Relaxed structures from a DFT study of a Si dangling bond (backed by two O and one Si) near the interface of SiO2 on Si(111)

They can include metastable forms and reference structures, such as a clean host or a free molecule. Learned potentials proposed many of the starting structures, and made any amorphous part.

A reaction's end (H6O85Si182, charge +1, net moment 1 μB), relaxed in r2SCAN:
273
Lattice="11.5491 0 0 0 13.3358 0 -0.2515 0.7446 30.4363" pbc="T T T"
Si 7.603 0.199 0.637
Si 9.534 3.624 0.564
Si 11.431 0.285 0.676
Si 1.952 3.454 0.722
Si 0.025 6.898 0.729
Si 3.746 6.93 0.725
Si 1.847 10.276 0.703
Si 5.601 10.332 0.684
Si 9.582 10.261 0.66
Si 3.774 0.392 0.761
Si 5.668 3.6 0.803
Si 7.605 6.851 0.836
Si 7.585 9.166 1.335
Si 7.637 2.461 1.384
Si 11.456 2.509 1.427
Si 1.843 12.523 1.413
Si 1.89 5.717 1.478
Si 9.601 5.809 1.475
Si 11.487 9.139 1.474
Si 3.744 9.152 1.506
Si 5.664 12.524 1.492
Si 9.536 12.474 1.461
Si 5.65 5.815 1.571
Si 3.814 2.501 1.736
Si 7.614 9.163 3.739
Si 7.64 2.475 3.776
Si 11.47 2.499 3.806
Si 1.87 5.779 3.842
Si 9.581 5.81 3.831
Si 11.474 9.148 3.827
Si 1.844 12.505 3.792
Si 5.686 12.505 3.846
Si 9.546 12.487 3.815
Si 5.679 5.824 3.902
Si 3.769 9.156 3.852
Si 3.788 2.492 4.028
Si 1.821 1.368 4.648
Si 9.552 1.375 4.598
Si 7.636 4.702 4.589
Si 11.484 4.701 4.637
Si 1.845 8.021 4.602
Si 9.531 8.049 4.584
Si 5.707 8.063 4.617
Si 3.755 11.39 4.616
Si 7.618 11.371 4.584
Si 11.474 11.38 4.593
Si 5.738 1.372 4.665
Si 3.773 4.723 4.719
Si 7.634 11.374 6.947
Si 1.833 1.367 7.008
Si 5.727 1.37 7.01
Si 9.553 1.377 6.963
Si 3.779 4.72 7.047
Si 7.638 4.714 6.952
Si 11.485 4.711 6.987
Si 1.853 8.037 6.958
Si 5.711 8.062 6.976
Si 9.544 8.051 6.958
Si 3.768 11.389 6.978
Si 11.473 11.383 6.954
Si 9.552 3.601 7.745
Si 1.837 10.261 7.739
Si 5.705 10.286 7.747
Si 7.643 0.249 7.765
Si 3.778 0.272 7.781
Si 11.455 0.255 7.783
Si 1.845 3.596 7.785
Si 5.724 3.603 7.761
Si 7.624 6.936 7.76
Si 11.475 6.942 7.75
Si 3.78 6.952 7.77
Si 9.554 10.272 7.754
Si 7.638 0.254 10.119
Si 11.455 0.257 10.146
Si 1.853 3.603 10.134
Si 5.734 3.605 10.106
Si 9.556 3.609 10.094
Si -0.059 6.948 10.113
Si 3.785 6.948 10.119
Si 7.625 6.945 10.129
Si 1.838 10.261 10.095
Si 5.717 10.294 10.101
Si 9.562 10.282 10.124
Si 3.782 0.275 10.151
Si 3.785 9.183 10.85
Si -0.088 2.494 10.893
Si 3.802 2.524 10.891
Si 7.652 2.477 10.884
Si 1.863 5.828 10.91
Si 5.694 5.817 10.906
Si 9.565 5.837 10.873
Si -0.081 9.157 10.936
Si 7.635 9.181 10.898
Si 1.842 12.473 10.889
Si 5.714 12.497 10.934
Si 9.53 12.489 10.968
Si -0.083 2.491 13.241
Si 7.668 2.47 13.232
Si 3.821 2.551 13.24
Si 9.573 5.839 13.219
Si 3.789 9.191 13.184
Si 1.837 12.463 13.239
Si 1.881 5.822 13.277
Si 5.689 5.807 13.267
Si -0.093 9.16 13.318
Si 7.633 9.194 13.261
Si 5.715 12.499 13.306
Si 9.504 12.499 13.348
Si 1.889 1.388 13.86
Si 7.661 4.702 13.934
Si 5.699 8.056 13.933
Si 5.725 1.416 14.021
Si -0.063 4.72 14.015
Si 1.897 8.064 13.98
Si 3.773 11.381 14.042
Si 9.568 1.398 14.137
Si 9.508 8.03 14.08
Si -0.115 11.391 14.08
Si 3.77 4.737 14.184
Si 7.594 11.365 14.212
Si 1.929 1.35 16.146
Si 7.687 4.676 16.25
Si 5.696 8.062 16.249
Si 2.275 8.295 16.261
Si 5.741 1.45 16.361
Si -0.068 4.58 16.364
Si 3.794 11.432 16.399
Si 11.382 11.375 16.442
Si 9.585 1.386 16.538
Si 9.348 7.997 16.467
Si 3.755 4.737 16.63
Si 7.55 11.333 16.652
H 0.876 7.662 16.854
Si 1.829 10.396 17.108
Si 0.065 13.633 17.094
Si 3.835 13.659 17.059
Si 1.817 3.444 17.191
Si 5.796 3.664 17.156
Si 11.153 6.731 17.171
Si 7.41 6.797 17.154
Si 7.595 13.644 17.209
Si 9.559 3.644 17.276
Si 3.923 7.032 17.321
Si 5.554 10.16 17.304
Si 9.506 10.167 17.336
H 3.792 13.685 18.539
O 0.533 0.465 18.676
O 6.926 6.485 18.727
O 1.629 10.264 18.734
O 7.416 0.555 18.835
O 1.511 3.014 18.772
O 6.132 3.891 18.766
O 9.736 3.947 18.912
O 4.166 7.413 18.928
O 5.218 9.844 18.914
O 9.591 9.825 18.983
Si 11.22 7.135 19.404
Si 1.19 1.639 19.584
Si 6.533 5.188 19.657
Si 4.544 8.7 19.876
O 8.052 11.659 19.992
O 0.567 8.248 20.106
Si 1.622 9.552 20.163
Si 8.036 13.265 20.175
O 2.536 1.09 20.281
Si 9.469 4.748 20.294
O 10.252 6.233 20.289
Si 8.915 10.355 20.372
O 9.525 13.825 20.405
O 7.887 4.898 20.495
O 3.117 9.114 20.533
O 5.282 5.399 20.666
O 0.125 1.914 20.761
O 7.973 9.239 21.05
O 5.527 8.485 21.161
O 1.107 10.594 21.256
O 10.057 10.697 21.437
O 7.177 13.655 21.447
Si 10.655 0.884 21.483
O 4.776 1.358 21.536
O 10.061 4.062 21.591
Si 3.181 1.447 21.713
O -0.123 12.875 21.92
Si -0.122 11.27 22.049
Si 6.707 9.168 22.069
O 2.741 2.946 22.156
Si 5.185 5.524 22.282
Si 6.025 0.842 22.411
O 1.379 6.708 22.552
O 6.303 10.645 22.593
O 10.076 1.726 22.748
O 6.634 6.12 22.657
O 3.932 6.45 22.754
H 0.528 6.951 22.924
O 2.653 13.755 22.854
Si 10.452 3.301 22.955
O 5.132 4.105 23.051
O 0.454 3.473 23.246
O 6.627 2.009 23.334
O 5.541 12.988 23.361
Si 2.017 3.376 23.55
O 7.11 8.417 23.464
Si 2.551 6.311 23.613
O -0.018 10.834 23.579
Si 6.027 11.56 23.902
Si 7.027 6.892 24.009
Si 6.004 3.263 24.12
O 2.506 4.783 24.112
O 9.729 3.989 24.204
Si 2.264 0.677 24.418
O 8.431 6.32 24.611
O 2.341 2.267 24.676
O 0.736 13.579 24.657
O 7.231 4.056 24.773
O 4.811 11.01 24.803
O 2.288 10.848 24.943
O 7.334 11.733 24.851
H 9.851 13.049 24.871
O 5.795 6.606 25.041
O 2.34 7.152 24.984
Si 0.705 10.571 24.994
Si 8.639 4.762 25.085
O 5.035 2.823 25.332
O 0.548 9.013 25.32
O 3.294 13.213 25.367
Si 3.536 11.626 25.59
Si 11.097 13.055 25.632
Si 1.456 7.926 26.096
O 0.018 11.554 26.076
Si 7.543 11.968 26.447
O 9.048 4.675 26.642
Si 5.729 6.252 26.631
O 7.531 13.538 26.822
O 10.929 0.659 26.921
Si 5.083 3.23 26.902
O 8.944 11.285 26.887
O 5.798 4.685 27.003
O 0.341 7.107 26.963
O 7.038 7.015 27.147
O 2.474 8.581 27.172
O 3.752 11.406 27.178
O 4.356 6.78 27.263
O 6.361 11.254 27.254
O 3.622 3.304 27.557
O 5.905 2.105 27.704
O 8.471 2.416 27.811
O 10.918 3.172 27.794
O 10.631 9.359 27.793
Si 7.298 1.34 27.949
O 1.549 1.774 27.905
Si 9.401 3.719 27.903
Si -0.051 1.674 28.028
Si 3.761 8.069 28.015
O 4.904 9.204 28.024
Si 5.02 10.813 28
O 9.464 7.04 28.098
Si 10.905 7.771 28.078
Si 9.311 10.262 28.084
O 8.066 9.229 28.245
Si 7.965 7.617 28.291
Si 2.681 2.632 28.675
O 9.207 4.442 29.341
O 9.469 11.105 29.45
O 7.306 14.049 29.435
O 11.064 1.087 29.468
O 0.019 7.6 29.533
O 3.367 7.675 29.518
O 5.069 11.344 29.513
O 3.51 1.576 29.597
O 1.985 3.815 29.562
H 1.612 10.973 29.647
O 7.261 7.211 29.67
H 5.254 4.364 29.757

A reaction's end (H6O85Si182, charge +1, net moment 1 μB), relaxed in HSE06:
273
Lattice="11.5491 0 0 0 13.3358 0 -0.2515 0.7446 30.4363" pbc="T T T"
Si 7.605 0.208 0.648
Si 9.541 3.62 0.551
Si 11.439 0.283 0.69
Si 1.956 3.452 0.742
Si 0.026 6.901 0.728
Si 3.751 6.932 0.728
Si 1.847 10.28 0.726
Si 5.597 10.338 0.684
Si 9.583 10.261 0.67
Si 3.775 0.395 0.785
Si 5.675 3.602 0.826
Si 7.616 6.856 0.848
Si 7.651 2.467 1.402
Si 11.46 2.509 1.443
Si 7.587 9.173 1.352
Si 1.849 12.524 1.444
Si 1.897 5.721 1.486
Si 9.613 5.804 1.483
Si 11.491 9.139 1.492
Si 3.75 9.154 1.519
Si 5.672 12.527 1.508
Si 9.541 12.476 1.473
Si 5.66 5.821 1.583
Si 3.825 2.506 1.759
Si 7.613 9.161 3.749
Si 7.644 2.473 3.786
Si 11.468 2.494 3.816
Si 1.869 5.776 3.845
Si 9.583 5.802 3.834
Si 11.473 9.142 3.838
Si 1.844 12.499 3.812
Si 9.544 12.482 3.825
Si 5.681 5.824 3.91
Si 3.771 9.151 3.861
Si 5.687 12.499 3.857
Si 3.788 2.489 4.044
Si 9.556 1.371 4.613
Si 7.641 4.7 4.6
Si 11.49 4.697 4.649
Si 1.85 8.017 4.613
Si 9.533 8.042 4.594
Si 5.712 8.062 4.633
Si 3.76 11.384 4.634
Si 7.62 11.366 4.603
Si 11.476 11.375 4.609
Si 1.823 1.365 4.663
Si 5.745 1.368 4.675
Si 3.778 4.724 4.729
Si 1.83 1.359 7.015
Si 5.726 1.362 7.014
Si 9.552 1.369 6.972
Si 7.638 4.707 6.957
Si 11.484 4.702 6.994
Si 1.852 8.027 6.964
Si 9.542 8.039 6.963
Si 5.711 8.054 6.985
Si 3.767 11.377 6.991
Si 7.628 11.362 6.963
Si 11.47 11.372 6.964
Si 3.778 4.714 7.051
Si 7.644 0.241 7.774
Si 11.457 0.246 7.79
Si 3.78 0.264 7.787
Si 1.85 3.589 7.792
Si 5.727 3.596 7.766
Si 9.553 3.595 7.755
Si 3.783 6.946 7.778
Si 7.627 6.928 7.772
Si 11.476 6.934 7.759
Si 1.838 10.25 7.752
Si 5.703 10.274 7.774
Si 9.554 10.26 7.766
Si 3.778 0.263 10.15
Si 1.852 3.591 10.135
Si 5.733 3.595 10.106
Si 9.553 3.6 10.1
Si -0.061 6.933 10.115
Si 3.783 6.932 10.121
Si 7.625 6.931 10.135
Si 1.83 10.241 10.104
Si 5.705 10.269 10.128
Si 9.556 10.264 10.129
Si 7.633 13.576 10.122
Si 11.451 13.579 10.144
Si -0.086 2.481 10.889
Si 3.805 2.514 10.892
Si 7.65 2.464 10.889
Si 1.866 5.816 10.914
Si 5.696 5.806 10.914
Si 9.567 5.827 10.888
Si -0.085 9.14 10.948
Si 3.769 9.157 10.881
Si 7.636 9.162 10.919
Si 1.841 12.458 10.887
Si 5.71 12.485 10.937
Si 9.53 12.475 10.965
Si -0.082 2.483 13.228
Si 3.819 2.541 13.235
Si 7.664 2.458 13.233
Si 9.584 5.83 13.231
Si 3.762 9.152 13.217
Si 1.83 12.44 13.229
Si 1.878 5.813 13.271
Si 5.688 5.793 13.27
Si -0.1 9.129 13.322
Si 7.641 9.165 13.277
Si 5.706 12.485 13.299
Si 9.502 12.483 13.335
Si 1.89 1.37 13.841
Si 7.668 4.694 13.936
Si 5.698 8.043 13.948
Si 5.72 1.402 14.028
Si -0.051 4.701 14.025
Si 3.77 11.357 14.027
Si 9.577 1.385 14.118
Si 1.87 8.033 14.054
Si 9.514 8.011 14.137
Si -0.117 11.369 14.073
Si 3.771 4.727 14.187
Si 7.591 11.352 14.19
Si 1.931 1.344 16.121
Si 7.692 4.655 16.246
Si 5.69 8.041 16.261
Si 5.714 1.412 16.368
Si -0.019 4.713 16.369
Si 1.876 8.034 16.403
Si 3.735 11.343 16.369
Si 11.368 11.361 16.427
Si 9.604 1.407 16.505
Si 9.474 7.942 16.529
Si 3.769 4.735 16.626
Si 7.543 11.331 16.606
Si 3.8 13.583 17.031
Si 1.765 10.274 17.098
Si 0.074 13.623 17.064
Si 1.816 3.45 17.153
Si 5.801 3.645 17.16
Si 9.62 3.681 17.239
Si 7.447 6.788 17.158
Si -0.038 6.926 17.176
Si 7.612 13.644 17.174
Si 3.854 7.056 17.31
Si 5.556 10.154 17.277
Si 9.486 10.162 17.313
H 3.746 13.617 18.51
O 0.552 0.461 18.637
O 1.526 2.995 18.725
O 6.909 6.466 18.702
O 1.652 10.304 18.724
O 7.434 0.528 18.794
O 6.137 3.882 18.762
O 9.733 3.915 18.871
O 4.138 7.449 18.906
O 5.245 9.849 18.883
O 9.539 9.953 18.954
Si 1.202 1.634 19.549
Si 0.176 6.822 19.509
Si 6.562 5.176 19.653
H 1.22 5.841 19.879
Si 4.542 8.731 19.857
O 10.263 6.273 20.039
O 0.611 8.286 20.105
O 7.981 11.68 20.088
Si 9.527 4.826 20.209
Si 1.618 9.564 20.152
Si 8.032 13.286 20.163
O 2.547 1.1 20.26
O 9.542 13.797 20.347
Si 8.901 10.387 20.377
O 7.935 4.913 20.454
O 3.146 9.197 20.519
O 0.131 1.905 20.716
O 5.314 5.377 20.672
O 7.986 9.247 21.05
O 5.537 8.495 21.131
O 1.117 10.651 21.221
Si 10.642 0.896 21.438
O 10.056 10.725 21.427
O 7.198 13.807 21.404
O 4.767 1.39 21.545
O 10.138 4.158 21.523
Si 3.171 1.466 21.697
O -0.151 12.902 21.939
Si -0.117 11.292 22.021
O 2.719 2.96 22.131
Si 6.716 9.16 22.05
Si 5.19 5.511 22.283
Si 6.029 0.878 22.396
O 10.023 1.782 22.648
O 1.388 6.82 22.59
O 6.307 10.621 22.61
O 6.637 6.093 22.677
O 3.94 6.441 22.759
O 2.646 13.776 22.841
Si 10.436 3.345 22.871
H 0.604 7.218 22.968
O 5.121 4.104 23.073
O 0.427 3.434 23.244
O 5.581 12.975 23.297
O 6.597 2.005 23.384
O 7.115 8.4 23.442
Si 1.99 3.388 23.52
O 0.008 10.836 23.549
Si 2.552 6.34 23.61
Si 6.038 11.563 23.888
Si 7.031 6.891 24.008
Si 5.992 3.275 24.146
O 9.693 4.013 24.122
O 2.45 4.807 24.07
Si 2.268 0.704 24.402
O 8.426 6.324 24.63
O 2.347 2.293 24.652
O 0.751 13.598 24.672
O 7.223 4.06 24.804
O 4.817 11.049 24.802
O 7.328 11.749 24.862
H 9.857 13.099 24.884
O 2.368 7.146 25.013
Si 0.716 10.579 24.964
O 2.296 10.873 24.952
Si 8.644 4.76 25.062
O 5.806 6.629 25.055
O 0.576 9.018 25.3
O 3.304 13.244 25.349
O 5.025 2.856 25.367
Si 3.542 11.661 25.58
Si 11.111 13.062 25.63
O 0.006 11.548 26.043
Si 1.466 7.933 26.093
Si 7.532 11.976 26.453
O 9.092 4.646 26.613
Si 5.733 6.276 26.637
O 7.509 13.54 26.846
Si 5.09 3.26 26.928
O 8.932 11.3 26.907
O 5.793 4.715 27.034
O 0.341 7.129 26.964
O 10.967 13.965 26.95
O 7.037 7.032 27.171
O 2.463 8.586 27.192
O 3.758 11.45 27.174
O 4.365 6.807 27.272
O 6.36 11.254 27.268
O 3.638 3.324 27.605
O 5.92 2.139 27.727
O 8.489 2.407 27.811
O 10.936 3.15 27.805
O 10.627 9.373 27.798
O 1.57 1.777 27.93
Si 9.422 3.705 27.887
Si 7.301 1.354 27.957
Si -0.027 1.659 28.041
Si 3.755 8.085 28.021
O 4.878 9.234 28.041
Si 5.009 10.838 28
O 9.469 7.051 28.098
Si 10.906 7.787 28.073
Si 9.309 10.272 28.091
Si 7.974 7.629 28.299
O 8.072 9.238 28.264
Si 2.691 2.638 28.7
O 9.226 4.424 29.334
O 7.309 0.744 29.453
O 11.097 1.083 29.49
O 0.006 7.617 29.538
O 3.377 7.682 29.529
O 9.475 11.099 29.467
O 5.066 11.358 29.521
O 3.509 1.582 29.63
O 1.99 3.813 29.592
O 7.289 7.223 29.689
H 1.608 10.988 29.671
H 5.264 4.361 29.784

A reaction's end (H6O85Si182, charge +1, net moment 1 μB), relaxed in HSE06:
273
Lattice="11.5491 0 0 0 13.3358 0 -0.2515 0.7446 30.4363" pbc="T T T"
Si 9.545 3.617 0.56
Si 7.611 0.206 0.658
Si 11.444 0.282 0.702
Si 1.96 3.452 0.746
Si 0.026 6.897 0.732
Si 3.75 6.931 0.733
Si 1.85 10.277 0.732
Si 5.602 10.329 0.696
Si 9.586 10.257 0.68
Si 3.78 0.391 0.788
Si 5.676 3.598 0.832
Si 7.616 6.852 0.855
Si 7.649 2.464 1.404
Si 11.461 2.507 1.443
Si 7.588 9.167 1.356
Si 1.851 12.52 1.444
Si 1.894 5.717 1.483
Si 9.609 5.801 1.485
Si 3.748 9.15 1.523
Si 11.491 9.134 1.492
Si 5.672 12.521 1.504
Si 9.542 12.472 1.475
Si 5.656 5.817 1.58
Si 3.821 2.5 1.759
Si 7.647 2.472 3.789
Si 11.472 2.494 3.819
Si 1.871 5.774 3.846
Si 9.585 5.8 3.839
Si 11.476 9.139 3.84
Si 7.616 9.158 3.754
Si 1.847 12.498 3.814
Si 9.547 12.48 3.828
Si 5.682 5.821 3.91
Si 3.773 9.15 3.866
Si 5.69 12.497 3.856
Si 3.791 2.486 4.047
Si 9.555 1.368 4.609
Si 7.639 4.697 4.596
Si 11.489 4.694 4.646
Si 1.848 8.013 4.609
Si 9.533 8.039 4.591
Si 5.71 8.058 4.628
Si 3.76 11.382 4.629
Si 7.619 11.364 4.599
Si 11.475 11.371 4.604
Si 1.823 1.363 4.659
Si 5.743 1.365 4.671
Si 3.776 4.72 4.724
Si 1.833 1.359 7.014
Si 5.728 1.361 7.014
Si 9.553 1.368 6.969
Si 3.78 4.713 7.049
Si 7.639 4.706 6.955
Si 11.486 4.702 6.993
Si 1.854 8.026 6.962
Si 9.544 8.039 6.963
Si 5.712 8.054 6.982
Si 3.769 11.379 6.987
Si 7.63 11.362 6.96
Si 11.472 11.371 6.961
Si 9.551 3.592 7.746
Si 1.837 10.249 7.741
Si 7.643 0.239 7.768
Si 11.455 0.244 7.781
Si 3.778 0.264 7.782
Si 1.848 3.587 7.786
Si 5.725 3.593 7.76
Si 3.783 6.943 7.77
Si 7.624 6.926 7.763
Si 11.476 6.932 7.752
Si 5.701 10.273 7.763
Si 9.551 10.26 7.758
Si 3.779 0.264 10.147
Si 1.855 3.591 10.131
Si 5.734 3.593 10.103
Si 9.552 3.597 10.094
Si -0.059 6.935 10.111
Si 3.788 6.934 10.114
Si 7.623 6.933 10.127
Si 1.833 10.243 10.094
Si 5.704 10.273 10.118
Si 9.554 10.266 10.124
Si 7.635 13.575 10.117
Si 11.453 13.575 10.137
Si -0.088 2.477 10.874
Si 3.803 2.513 10.886
Si 7.648 2.461 10.882
Si 1.868 5.817 10.899
Si 5.694 5.803 10.905
Si 9.563 5.825 10.868
Si -0.087 9.143 10.931
Si 3.768 9.158 10.869
Si 7.628 9.164 10.903
Si 1.84 12.456 10.877
Si 5.708 12.485 10.929
Si 9.529 12.476 10.959
Si -0.081 2.467 13.217
Si 3.822 2.539 13.232
Si 7.662 2.454 13.229
Si 9.563 5.836 13.213
Si 3.767 9.159 13.207
Si 1.832 12.44 13.22
Si 1.907 5.824 13.26
Si 5.69 5.796 13.264
Si -0.1 9.143 13.305
Si 7.627 9.174 13.261
Si 5.707 12.487 13.293
Si 9.505 12.486 13.332
Si 1.893 1.366 13.836
Si -0.048 4.717 13.942
Si 7.66 4.686 13.928
Si 5.691 8.041 13.944
Si 5.717 1.4 14.025
Si 1.863 8.043 14.027
Si 3.769 11.359 14.022
Si 9.568 1.386 14.122
Si 9.506 8.021 14.089
Si 11.431 11.375 14.069
Si 3.779 4.722 14.187
Si 7.588 11.357 14.181
Si 1.948 1.285 16.116
Si -0.018 4.375 16.244
Si 7.684 4.66 16.241
Si 5.68 8.035 16.261
Si 5.716 1.419 16.367
Si 1.941 8.085 16.377
Si 3.759 11.342 16.368
Si 11.371 11.359 16.427
Si 9.591 1.372 16.52
Si 9.401 7.985 16.472
Si 3.78 4.741 16.636
Si 7.533 11.335 16.598
Si 3.822 13.567 17.045
H 0.05 5.722 17.113
Si 1.78 10.309 17.107
Si 0.07 13.612 17.079
Si 1.89 3.37 17.166
Si 5.806 3.642 17.178
Si 7.427 6.78 17.16
Si 7.587 13.631 17.188
Si 9.563 3.637 17.257
Si 3.854 7.054 17.345
Si -0.055 7.305 17.273
Si 5.562 10.145 17.278
Si 9.471 10.184 17.307
H 3.747 13.608 18.522
O 1.554 2.966 18.735
O 6.914 6.473 18.712
O 1.653 10.285 18.734
O 0.549 13.781 18.652
O 7.406 0.518 18.807
O 6.173 3.881 18.774
O 9.786 3.999 18.853
O 4.128 7.471 18.935
O 5.263 9.857 18.889
O 9.531 9.909 18.94
Si 1.206 1.611 19.567
Si 0.186 6.957 19.6
Si 6.584 5.18 19.666
Si 4.561 8.753 19.877
O 10.287 6.338 20.079
O 8.029 11.678 20.072
Si 9.563 4.869 20.218
Si 1.658 9.649 20.208
Si 8.029 13.282 20.169
O 9.524 0.509 20.343
O 2.541 1.066 20.282
O 0.613 8.386 20.269
Si 8.932 10.377 20.373
O 7.97 4.935 20.455
O 3.179 9.25 20.551
O 0.127 1.913 20.718
O 5.337 5.376 20.681
O 5.564 8.507 21.138
O 8.016 9.261 21.082
O 1.188 10.79 21.231
Si 10.615 0.934 21.447
O 10.125 10.712 21.378
O 7.19 13.756 21.422
O 4.77 1.365 21.549
O 10.198 4.201 21.515
Si 3.175 1.44 21.715
Si -0.098 11.334 22.03
O 11.344 12.94 21.98
O 2.728 2.938 22.141
Si 6.733 9.177 22.07
Si 5.202 5.516 22.294
Si 6.03 0.865 22.412
O 9.994 1.839 22.639
O 1.377 6.745 22.569
O 6.317 10.64 22.612
O 6.643 6.115 22.685
O 3.94 6.437 22.751
Si 10.454 3.385 22.877
H 0.608 7.174 22.945
O 2.649 13.755 22.86
O 5.14 4.108 23.076
O 0.444 3.419 23.259
O 5.575 12.983 23.334
O 6.612 2.01 23.368
Si 2.008 3.37 23.535
O 7.113 8.417 23.464
O 0.018 10.833 23.542
Si 2.554 6.318 23.606
Si 6.04 11.564 23.907
Si 7.025 6.905 24.027
Si 6.012 3.274 24.148
O 9.718 4.082 24.111
O 2.478 4.788 24.078
Si 2.276 0.689 24.423
O 2.365 2.278 24.665
O 8.419 6.346 24.651
O 0.756 13.593 24.685
O 7.248 4.058 24.792
O 4.817 11.032 24.807
O 7.333 11.744 24.873
H 9.86 13.105 24.888
O 2.347 7.142 24.989
Si 0.716 10.576 24.967
O 2.295 10.868 24.954
Si 8.654 4.781 25.073
O 5.794 6.628 25.061
O 0.571 9.015 25.292
O 5.046 2.847 25.365
O 3.311 13.229 25.366
Si 3.545 11.644 25.594
Si 11.111 13.061 25.642
O 0.001 11.542 26.041
Si 1.459 7.927 26.088
Si 7.536 11.973 26.467
O 9.103 4.649 26.617
Si 5.728 6.269 26.646
Si 5.095 3.25 26.93
O 8.937 11.299 26.915
O 7.513 13.538 26.851
O 5.799 4.707 27.026
O 0.336 7.125 26.959
O 10.969 13.96 26.962
O 7.03 7.03 27.174
O 2.467 8.575 27.176
O 3.758 11.429 27.183
O 4.354 6.789 27.278
O 6.358 11.25 27.27
O 3.639 3.315 27.597
O 5.921 2.13 27.731
O 8.486 2.412 27.8
O 10.937 3.146 27.805
O 10.628 9.367 27.797
O 1.572 1.776 27.931
Si 9.426 3.705 27.895
Si 7.306 1.353 27.965
Si 3.752 8.075 28.022
O 4.884 9.217 28.027
Si 5.014 10.821 28.009
Si -0.024 1.658 28.052
O 9.465 7.048 28.091
Si 10.902 7.781 28.076
Si 9.311 10.267 28.099
Si 7.971 7.626 28.303
O 8.07 9.235 28.259
Si 2.695 2.636 28.704
O 9.227 4.42 29.338
O 7.322 0.745 29.457
O 11.099 1.083 29.498
O 0.002 7.608 29.537
O 3.369 7.689 29.53
O 9.476 11.091 29.473
O 5.07 11.335 29.527
O 3.514 1.578 29.629
O 1.996 3.814 29.59
O 7.289 7.222 29.691
H 1.613 10.983 29.677
H 5.266 4.356 29.788
